hexagonal NbScC2 (P63/mmc) / r²SCAN / imaginary part of the interband dielectric function at 3 eV: 6.8 / imaginary part of the interband dielectric function at 5 eV: 12
hexagonal V2Nb (P63/mmc) / r²SCAN / imaginary part of the interband dielectric function at 3 eV: 20 / imaginary part of the interband dielectric function at 5 eV: 12
Ag2Hg2I3 (C2/m) / r2SCAN+rVV10 / imaginary part of the interband dielectric function at 0.5 eV: 0.06 / imaginary part of the interband dielectric function at 0.75 eV: 0.30 / imaginary part of the interband dielectric function at 1 eV: 2.2 / imaginary part of the interband dielectric function at 1.25 eV: 2.7 / imaginary part of the interband dielectric function at 1.5 eV: 1.6 / imaginary part of the interband dielectric function at 2 eV: 2.4
Mg2CuZn2 (Pmmn) / r²SCAN / imaginary part of the interband dielectric function at 0.5 eV: 93 / imaginary part of the interband dielectric function at 0.75 eV: 58 / imaginary part of the interband dielectric function at 1 eV: 41 / imaginary part of the interband dielectric function at 1.25 eV: 26 / imaginary part of the interband dielectric function at 1.5 eV: 33 / imaginary part of the interband dielectric function at 2 eV: 28
orthorhombic ordered GeTe0.5Se0.25S0.25 (Fmm2) / r2SCAN+rVV10 / imaginary part of the interband dielectric function at 0.5 eV: 3.8 / imaginary part of the interband dielectric function at 0.75 eV: 7.8 / imaginary part of the interband dielectric function at 1 eV: 18 / imaginary part of the interband dielectric function at 1.25 eV: 38 / imaginary part of the interband dielectric function at 1.5 eV: 54 / imaginary part of the interband dielectric function at 2 eV: 41
orthorhombic CuHf2LaP4 (Cmcm) / r²SCAN / imaginary part of the interband dielectric function at 3 eV: 14 / imaginary part of the interband dielectric function at 5 eV: 10
Zr3NiPdAuZn3 (P-6) / r²SCAN / imaginary part of the interband dielectric function at 3 eV: 14 / imaginary part of the interband dielectric function at 5 eV: 8.4
rhombohedral GaY8P3Se4 (R-3m) / r²SCAN / imaginary part of the interband dielectric function at 0.5 eV: 12 / imaginary part of the interband dielectric function at 0.75 eV: 13 / imaginary part of the interband dielectric function at 1 eV: 13 / imaginary part of the interband dielectric function at 1.25 eV: 9.8 / imaginary part of the interband dielectric function at 1.5 eV: 7.5 / imaginary part of the interband dielectric function at 2 eV: 4.6
rhombohedral Y8BSe3S4 (R-3m) / r²SCAN / imaginary part of the interband dielectric function at 3 eV: 2.7 / imaginary part of the interband dielectric function at 5 eV: 5.5
ZnSiP (Cm) / r2SCAN+rVV10 / imaginary part of the interband dielectric function at 0.5 eV: 0.30 / imaginary part of the interband dielectric function at 0.75 eV: 0.84 / imaginary part of the interband dielectric function at 1 eV: 0.86 / imaginary part of the interband dielectric function at 1.25 eV: 0.75 / imaginary part of the interband dielectric function at 1.5 eV: 0.90 / imaginary part of the interband dielectric function at 2 eV: 2.3
orthorhombic Ni5BaGe3 (Cmcm) / r²SCAN / imaginary part of the interband dielectric function at 3 eV: 7.6 / imaginary part of the interband dielectric function at 5 eV: 6.6
Sc4Ir2Au (R-3m) / r²SCAN / imaginary part of the interband dielectric function at 3 eV: 11 / imaginary part of the interband dielectric function at 5 eV: 10